DFT results

r2SCAN meta-GGA run on Al2ZnSiN4 in I-4 finished: volume = 10.3 A^3/atom
r2SCAN meta-GGA run on Fe2BaGe2 in I4/mmm finished: volume = 21.7 A^3/atom